formula  case  method  remark  result
bare TiN(100)  ordered monolayer of the phosphonic acid C8H19O3P (R-PO(OH)2 → RPO3* + H2, R = octyl), 3.2 molecules per nm², 2 per cell  rev-vdW-DF2  -  number of gauche bonds in the tails 0 per cell; mean number of bonds to the surface 3 per molecule; mean bond length from the molecule's O to the surface's Ti 2.01 Å
a-SiO2, surface OH number density = 4.1 per nm²  etch step (*O)2Si(OH)2 + H2O(g) → (*O)Si(OH)3 + *OH (H2O breaking the Si-O back bond), site with one Si atom initially bonded to four O atoms (1.60, 1.63, 1.64, 1.64 Å), 1.45 nm² surface cell  r²SCAN+rVV10  one patch of a glass that a learned potential made; one site of one small amorphous model; the surface is metastable, as it has a lower form  zero-point correction to the activation barrier (from the adsorbed state) -0.05 eV; zero-point correction to the transition-state energy (relative to the separated reactants) 0.04 eV; zero-point correction to the adsorption energy before reaction 0.09 eV
face-centered cubic iridium  Sb_Ir  DFT-PBEsol  this method missed its lab check  isotropic principal value of the elastic dipole (positive if it expands the crystal) 12.1 eV
non-crystalline In–Ga–Zn oxide with [In]:[Ga]:[Zn] = 3:2:1  O atom (bonded to 2 In, 1 Ga and 1 Zn; 2.53 Å from the defect) at an O vacancy holding one H (charge -1; as H on metal; the missing O was bonded to 2 In and 2 Ga; nearest metals In at 2.0 Å, In at 2.3 Å, Ga at 2.3 Å, Ga at 2.3 Å and In at 2.9 Å)  LAK on r²SCAN geometries  such values missed their lab check; a learned potential made the glass; it may ionize in a larger cell; metals trap two of the electrons, and in HSE06 such forms are almost never as stable as charge +1  quadrupole coupling C_Q of ¹⁷O 2.34 MHz
TiN(111)/orthorhombic Hf0.5Zr0.5O2/TiN(111) stack  Zr atom (bonded to 5 O at 2.08 to 2.72 Å and 3 Ti at 2.96 to 3.48 Å; 2.7 Å into the orthorhombic Hf0.5Zr0.5O2 from the electrode's outer plane that the polarization points towards) in a stack  DFT (r2SCAN)  one small model of the interface; the stack's own moments are left out  Bader charge of Zr (ground state) 1.69 e; gain of electrons on the atom with a core hole (in the bands within about 1 eV of the Fermi level) 1.08
CH3NH2* → CH3* + NH2* on Al/Ni-terminated NiAl(110)  -  RPBE//rev-vdW-DF2  -  activation barrier from the adsorbed reactant 2.19 eV; energy of the transition state relative to the gas-phase reactant 1.66 eV
the aqueous cleavage of the Si-Si bond of Si(SiH3)(OH)2-SiH3 (a cluster model of silicon) by NH2O⁻  3 further explicit waters, etchant at 1 mol/L, associative path  DLPNO-CCSD(T)/CBS//B3LYP-D4 plus ωB97M-V/SMD solvation  this method missed its lab check  Gibbs energy of the reactant complex relative to the separated reactants (25 °C) -27.1 kJ/mol; Gibbs energy of the first transition state relative to the separated reactants (Si-O forms, 25 °C) 10.0 kJ/mol; Gibbs energy of the first intermediate relative to the separated reactants (adduct, 25 °C) -5.8 kJ/mol; Gibbs energy of the second transition state relative to the separated reactants (Si-Si breaks, 25 °C) 2.8 kJ/mol; Gibbs energy of the second intermediate relative to the separated reactants (with the bond broken and a new group on the center, 25 °C) -13.2 kJ/mol; Gibbs energy of the third transition state relative to the separated reactants (H transfer, 25 °C) -7.8 kJ/mol
a-Ga2O3 with interstitial F  site of a twofold-coordinated fluoride anion at charge -1, F–Ga distances of 2.03 and 2.08 Å, Fermi energy at the conduction band edge, with respect to ½F2  hybrid DFT (HSE06)  a learned potential made the glass; not checked against measurements; one site in one model  formation energy (charge -1) -3.47 eV
SrTiO3 perovskite  (110) film clamped to the lattice of CaRuO3, space group Imm2, pseudocubic axes a ≤ b  r²SCAN+rVV10  this method missed its lab check; functionals disagree on whether it's polar; the cell is polar, so this may be a frozen ferroelectric's response; r2SCAN+rVV10 missed a lab check of how strain shifts anatase's soft mode; omits the quantum motion that keeps real SrTiO3 non-polar  soft-mode frequency along a 47 cm-1; soft-mode frequency along b 47 cm-1; soft-mode frequency along c 151 cm-1; soft-mode share of the ionic permittivity along a 0.73; soft-mode share of the ionic permittivity along b 0.73; soft-mode share of the ionic permittivity along c 0.82
germanium-doped Hf0.5Zr0.5O2, monoclinic P21/c polymorph, 6.25% cation-site doping  polar-phase (001) in-plane lattice, ε∥ = -3%, this phase in its lowest-energy epitaxial orientation, single quasirandom Hf15Zr15Ge2O64 supercell  DFT (r2SCAN)  not checked against measurements  energy relative to the polar Pca21 film -55.5 meV per formula unit
monoclinic (P21/c) ZrO2 with Sc on 6.25% of the cation sites and compensating vacancies on 1.56% of the O sites  clamped to the polar phase's (001) plane at +1% biaxial strain, in its own lowest orientation, one quasi-random Zr30Sc2O63 cell  r²SCAN+rVV10  -  density 5.658 g/cm³; effective polar phonon frequency 340 cm-1
bare Cu(111)  reaction HexSH → SH* + C6H13* (HexSH = hexanethiol), 0.88 nm² cell  rev-vdW-DF2//r²SCAN+rVV10  r2SCAN+rVV10 missed its lab check on barriers; crowded by its periodic images  activation barrier (from the adsorbed state) 1.06 eV; transition-state energy (relative to the separated reactants) -0.03 eV
isolated neutral S–La diatomic system  lowest-lying state found, measured from the free-atom dissociation limit  scalar-relativistic Hartree-Fock  not checked against measurements  interaction energy (0.25 Å apart) 9337.3 eV; interaction energy (0.3 Å apart) 6164.7 eV; interaction energy (0.35 Å apart) 4146.0 eV; interaction energy (0.4 Å apart) 2904.7 eV; interaction energy (0.45 Å apart) 2112.2 eV; interaction energy (0.5 Å apart) 1581.9 eV
AlI3 adsorbed on Al/Rh-terminated RhAl(110) precovered with 2.8 Me-amd per nm²  1.77 nm² cell, Me-amd: N,N'-dimethylacetamidinate  r²SCAN+rVV10//rev-vdW-DF2  the same calculation in rev-vdW-DF2 missed its lab check on clean surfaces; it may split as it lands; an adsorbed state may be short-lived; the clean surface's cell may differ in width  change in adsorption energy from the clean surface (positive if weaker) 0.33 eV
TiI4 on Si-terminated TiSi(210) (b < c < a setting)  -  detailed balance with unit sticking on RPBE//rev-vdW-DF2  the same calculation in rev-vdW-DF2 missed its lab check on binding energies  log10 of the desorption rate constant in s⁻¹ (200 °C) 7.2; log10 of the desorption rate constant in s⁻¹ (300 °C) 9.0; log10 of the desorption rate constant in s⁻¹ (400 °C) 10.2
NiSi2(s) formation via Ni(PF3)4(g) + 6 SiH2Cl2(g) → NiSi2(s) + 4 SiHCl3(g) + 4 PF3(g) + 4 H2(g)  -  r²SCAN+rVV10//rev-vdW-DF2  this method missed its lab check, putting depositions too far uphill  electronic reaction energy 1.05 eV; reaction free energy with each gas at 1 bar (200 °C) -2.29 eV; reaction free energy with each gas at 1 bar (300 °C) -2.89 eV; reaction free energy with each gas at 1 bar (400 °C) -3.50 eV